Calculated properties

Q: What does PET-OMat-S (machine-learned potential) give for TiPdGe (Pnma)?
A: The heat of formation is -0.70 eV per atom.